Simulation summary

Calculations on a Ti atom (bonded to 1 O at 1.85 Å and 5 N at 2.11 to 2.34 Å; 2.0 Å from the defect's centre; in the electrode's outer plane) at an O vacancy (2.0 Å into the monoclinic ZrO2(010) from the electrode's outer plane) in a stack of TiN(001)/m-ZrO2(010)/TiN(001) stack with 5.5 extra O atoms per nm² with LAK ΔSCF on r2SCAN geometries (remark: atoms' shifts narrowly missed their lab check; one small model of the interface; includes a wider rearrangement of the stack; atoms move off their sites; the defect has rebonded away from its first site) yield a Ti 2p core-level shift (CLS) referenced to the same atom in the defect-free cell of -0.02 eV.

Calculations on a Ti atom (bonded to 5 N at 2.00 to 2.14 Å and 1 H at 2.22 Å; bonded to the added H; in the electrode's outer plane against the amorphous HfO2) at H on O's site (2.1 Å into the amorphous HfO2 from the electrode's outer plane) in a stack of TiN(001)/a-HfO2/a-SiO2/TiN(001) with 1.7 nm⁻² of excess O with r2SCAN ΔSCF (remark: atoms' shifts narrowly missed their lab check; one small model of the interface) yield a Ti 2p core-level shift (CLS) referenced to the same atom in the defect-free cell of -0.30 eV.

Calculations on the H_{i}–V_{O} complex in anatase TiO2 (charge +1, atom: Ti with 6 O at 1.91 to 2.02 Å, 4.3 Å from the defect) with r2SCAN ΔSCF (remark: such values missed their lab check, which had only other elements; the H fills the vacancy) yield a change in titanium 2p binding energy from its perfect-crystal value of 0.17 eV, an initial-state contribution to the Ti 2p core-level shift relative to the perfect crystal of 0.20 eV and a final-state contribution to the Ti 2p core-level shift relative to the perfect crystal of -0.03 eV.

Calculations on a Ti atom (bonded to 5 N at 2.04 to 2.14 Å and 1 Cl at 2.42 Å; bonded to the added Cl; in the electrode's outer plane) at Cl on O's site (2.3 Å into the amorphous HfO2 from the electrode's outer plane) in a stack of TiN(001)/amorphous HfO2/TiN(001) with an excess of 5.2 O atoms nm⁻² with r2SCAN ΔSCF (remark: atoms' shifts narrowly missed their lab check; one small model of the interface; the stack has a lower, rebuilt form) yield a Ti 2p core-level shift (CLS) referenced to the same atom in the defect-free cell of -0.37 eV.